Computed values

With LAK on r2SCAN geometries, we obtain for an In atom (bonded to 5 O; to 6 O without the defect; 2.97 Å from the defect) at interstitial H (charge +1; as a hydroxyl; nearest metals In at 2.4 Å, In at 2.4 Å, In at 3.0 Å, Ga at 3.1 Å and Ga at 3.1 Å) in amorphous In-Ga-O with In:Ga = 2:1 (remark: such values missed their lab check, which had only other elements; a learned potential made the glass; the sign means little, as η is near 1) a ¹¹⁵In quadrupolar coupling constant C_Q of -341 MHz.
Calculations on an In atom (bonded to 6 O; 3.14 Å from the defect) at interstitial H (charge +1; as a hydroxyl; nearest metals In at 2.5 Å, In at 2.6 Å, In at 2.7 Å, In at 2.8 Å and In at 3.0 Å) in amorphous In2O3 with LAK on r2SCAN geometries (remark: such values missed their lab check, which had only other elements; a learned potential made the glass) yield a ¹¹⁵In quadrupolar coupling constant C_Q of 189 MHz.
With LAK on r2SCAN geometries, we obtain for an In atom (neighbours O at 2.12, 2.12, 2.15, 2.15, 2.20 and 2.30 Å; nearest metal Zn at 3.02 Å; 2.78 Å from the defect) at interstitial H (charge +1; as a hydroxyl; nearest metals In at 2.5 Å, Zn at 2.6 Å, In at 2.6 Å, Zn at 2.7 Å and Zn at 2.8 Å) in amorphous multicomponent oxide with In, Ga and Zn cations in a mole ratio of 2:1:3 (remark: such values missed their lab check, which had only other elements; a learned potential made the glass) a ¹¹⁵In quadrupolar coupling constant C_Q of -104 MHz and a ηQ of 0.70.
Calculations on an In atom (bonded to 5 O and 1 H; to 6 O without the defect; 1.94 Å from the defect) at an O vacancy holding two H (charge +2; as one H on metal and a hydroxyl; the missing O was bonded to 4 In; nearest metals In at 1.9 Å, In at 2.0 Å, In at 2.4 Å, In at 2.6 Å and In at 3.3 Å) in amorphous In-Zn-O with In:Zn = 2:1 with HSE06 on r2SCAN geometries (remark: such values missed their lab check, which had only other elements; a learned potential made the glass; includes a lasting rearrangement of the glass) yield a ¹¹⁵In quadrupolar coupling constant C_Q of -224 MHz.
With r2SCAN with semicore states, we obtain for an In atom (bonded to 6 O at 2.09 to 2.36 Å) in amorphous In-Ga-O with In:Ga = 3:1 (non-defective cell, melt-quench realization 6) (remark: such values missed their lab check, which had only other elements; a learned potential made the glass) a ¹¹⁵In quadrupolar coupling constant C_Q of 177 MHz.
Calculations on an In atom (bonded to 5 O; to 4 O without the defect; 3.18 Å from the defect) at an O vacancy (charge +2; the missing O was bonded to 3 In; nearest metals In at 2.3 Å, In at 2.5 Å, In at 3.2 Å, In at 3.6 Å and In at 3.7 Å) in amorphous In-Zn-O with In:Zn = 5:1 with DFT-r2SCAN (remark: such values missed their lab check, which had only other elements; a learned potential made the glass; includes a lasting rearrangement of the glass) yield a ¹¹⁵In quadrupolar coupling constant C_Q of -252 MHz and a ηQ of 0.53.
Calculations on an In atom (bonded to 6 O; 3.65 Å from the defect) at an O vacancy with one H 2.1 Å away (charge -1; as H on metal; the missing O was bonded to 2 In and 1 Ga; the metals nearest to the vacant site are Ga at 1.6 Å, In at 2.0 Å, In at 2.2 Å, In at 3.7 Å and Ga at 3.7 Å) in amorphous In-Ga-O with In:Ga = 1:1 with DFT-r2SCAN (remark: such values missed their lab check, which had only other elements; a learned potential made the glass; it may ionize in a larger cell; metals trap two of the electrons, and in HSE06 such forms are almost never as stable as charge +1) yield a ¹¹⁵In quadrupolar coupling constant C_Q of 193 MHz and a ηQ of 0.59.
With DFT-r2SCAN, we obtain for an In atom (bonded to 6 O; 2.66 Å from the defect) at an O vacancy with one H 3.7 Å away (charge -1; as H on metal; the missing O was bonded to 2 In and 2 Zn; the metals nearest to the vacant site are Zn at 1.8 Å, In at 2.0 Å, Zn at 2.3 Å, In at 2.7 Å and In at 3.4 Å) in amorphous multicomponent oxide with In, Ga and Zn cations in a mole ratio of 5:1:6 (remark: such values missed their lab check, which had only other elements; a learned potential made the glass; it may ionize in a larger cell; metals trap two of the electrons, and in HSE06 such forms are almost never as stable as charge +1) a ¹¹⁵In quadrupolar coupling constant C_Q of 226 MHz and a ηQ of 0.77.
Calculations on an In atom (bonded to 5 O and 1 H; to 6 O without the defect; 1.90 Å from the defect) at an O vacancy with one H 2.0 Å away (charge -1; as H on metal; the missing O was bonded to 3 In and 1 Zn; the metals nearest to the vacant site are Zn at 1.5 Å, In at 2.0 Å, In at 2.3 Å, In at 2.8 Å and In at 3.0 Å) in amorphous In-Zn-O with In:Zn = 1:1 with LAK on r2SCAN geometries (remark: such values missed their lab check, which had only other elements; a learned potential made the glass; it may ionize in a larger cell; metals trap two of the electrons, and in HSE06 such forms are almost never as stable as charge +1) yield a ¹¹⁵In quadrupolar coupling constant C_Q of -221 MHz.
With HSE06 on r2SCAN geometries, we obtain for an In atom (bonded to 6 O; 3.67 Å from the defect) at an O vacancy holding one H (charge +1; as H on metal; the missing O was bonded to 2 Ga and 1 Zn; nearest metals Ga at 1.8 Å, Ga at 1.9 Å, Zn at 2.2 Å, Ga at 2.9 Å and Zn at 3.4 Å) in amorphous multicomponent oxide with In, Ga and Zn cations in a mole ratio of 1:3:2 (remark: such values missed their lab check, which had only other elements; a learned potential made the glass) a ¹¹⁵In quadrupolar coupling constant C_Q of 134 MHz.
Calculations on an In atom (bonded to 6 O; 2.58 Å from the defect) at interstitial H (charge -1; as a hydroxyl; nearest metals Zn at 2.3 Å, In at 2.6 Å, In at 2.6 Å, Zn at 2.9 Å and In at 3.0 Å) in amorphous In-Ga-Zn oxide (In:Ga:Zn = 4:1:1) with LAK on r2SCAN geometries (remark: such values missed their lab check, which had only other elements; a learned potential made the glass; it may ionize in a larger cell; metals trap two of the electrons, and in HSE06 such forms are almost never as stable as charge +1) yield a ¹¹⁵In quadrupolar coupling constant C_Q of -154 MHz.
Calculations on an In atom (bonded to 5 O; to 6 O without the defect; 3.64 Å from the defect) at an O vacancy holding one H (charge +1; as H on metal; the missing O was bonded to 2 In and 2 Zn; nearest metals Zn at 1.5 Å, In at 2.2 Å, In at 2.3 Å, Zn at 2.3 Å and Zn at 3.4 Å) in amorphous multicomponent oxide with In, Ga and Zn cations in a mole ratio of 3:1:1 with LAK on r2SCAN geometries (remark: such values missed their lab check, which had only other elements; a learned potential made the glass) yield a ¹¹⁵In quadrupolar coupling constant C_Q of 221 MHz.
With LAK on r2SCAN geometries, we obtain for an In atom (bonded to 4 O and 1 H; to 5 O without the defect; 1.93 Å from the defect) at an O vacancy holding two H (charge +2; as one H on metal and a hydroxyl; the missing O was bonded to 2 In and 1 Ga; nearest metals Ga at 1.8 Å, In at 2.0 Å, In at 2.3 Å, In at 3.2 Å and In at 3.5 Å) in amorphous multicomponent oxide with In, Ga and Zn cations in a mole ratio of 10:1:1 (remark: such values missed their lab check, which had only other elements; a learned potential made the glass) a ¹¹⁵In quadrupolar coupling constant C_Q of 203 MHz.
With DFT-r2SCAN, we obtain for an In atom (bonded to 6 O; 3.81 Å from the defect) at an O vacancy holding one H (charge -1; as H on metal; the missing O was bonded to 1 In, 1 Ga and 1 Zn; nearest metals Zn at 1.9 Å, Ga at 1.9 Å, In at 2.2 Å, Ga at 3.2 Å and In at 3.7 Å) in amorphous multicomponent oxide with In, Ga and Zn cations in a mole ratio of 3:2:1 (remark: such values missed their lab check, which had only other elements; a learned potential made the glass; metals trap two of the electrons, and in HSE06 such forms are almost never as stable as charge +1) a ¹¹⁵In quadrupolar coupling constant C_Q of 266 MHz and a ηQ of 0.54.
With LAK on r2SCAN geometries, we obtain for an In atom (bonded to 5 O; 3.99 Å from the defect) at an O vacancy (charge +2; the missing O was bonded to 3 Ga; nearest metals Ga at 2.4 Å, Ga at 2.8 Å, Ga at 2.9 Å, Ga at 3.2 Å and Ga at 3.3 Å) in amorphous In-Ga-Zn oxide (In:Ga:Zn = 1:4:1) (remark: such values missed their lab check, which had only other elements; a learned potential made the glass; includes a lasting rearrangement of the glass) a ¹¹⁵In quadrupolar coupling constant C_Q of 103 MHz.
With LAK on r2SCAN geometries, we obtain for an In atom (bonded to 5 O; to 6 O without the defect; 2.34 Å from the defect) at an O vacancy (charge 0; the missing O was bonded to 2 In and 2 Zn; nearest metals Zn at 1.6 Å, Zn at 1.7 Å, In at 2.0 Å, In at 2.3 Å and Ga at 3.3 Å) in amorphous In-Ga-Zn oxide (In:Ga:Zn = 5:1:3) (remark: such values missed their lab check, which had only other elements; a learned potential made the glass; the structure isn't a minimum in HSE06) a ¹¹⁵In quadrupolar coupling constant C_Q of -159 MHz.
Calculations on an In atom (bonded to 5 O; 3.79 Å from the defect) at an O vacancy holding one H (charge -1; as H on metal; the missing O was bonded to 2 In and 1 Ga; nearest metals In at 1.8 Å, In at 1.8 Å, Ga at 2.1 Å, In at 3.1 Å and Ga at 3.2 Å) in amorphous In-Ga-Zn oxide (In:Ga:Zn = 4:2:3) with LAK on r2SCAN geometries (remark: such values missed their lab check, which had only other elements; a learned potential made the glass; it may ionize in a larger cell; metals trap two of the electrons, and in HSE06 such forms are almost never as stable as charge +1) yield a ¹¹⁵In quadrupolar coupling constant C_Q of -283 MHz.
With DFT-r2SCAN, we obtain for an In atom (bonded to 5 O; 3.36 Å from the defect) at an O vacancy (charge +2; the missing O was bonded to 2 In and 2 Zn; nearest metals Zn at 2.2 Å, In at 2.5 Å, In at 2.6 Å, Zn at 2.7 Å and Zn at 3.1 Å) in amorphous In-Zn oxide (In:Zn = 1:2) (remark: such values missed their lab check, which had only other elements; a learned potential made the glass) a ¹¹⁵In quadrupolar coupling constant C_Q of -138 MHz and a ηQ of 0.84.